First-principles data

1. Y₂AlSi₂ (Immm, No. 71), +1.5% biaxial strain in the (001) plane: LDA average DOS within approximately ±0.2 eV of the Fermi level 0.496 states/eV per atom
2. GeNiSi (F4̄3m, No. 216), on the lattice of PtNiSi: PBEsol average DOS within approximately ±0.2 eV of the Fermi level 0.331 states/eV per atom, ⟨v_F⟩ 7.569 10⁵ m/s, max. atomic spin moment m_s 0.000 μB
3. Nb₄AsP₃ (C2, No. 5), +1.6% biaxial strain in the (001) plane: vdW-DF-cx (remark: doubtful) average DOS within approximately ±0.2 eV of the Fermi level 0.132 states/eV per atom
4. hexagonal WC (P6̄m2, No. 187), +1.2% shear strain between [1-100] and [11-20]: r²SCAN average DOS within approximately ±0.2 eV of the Fermi level 0.131 states/eV per atom, strain-induced change in total energy 1.150 meV per atom, shear stress τ 2.950 GPa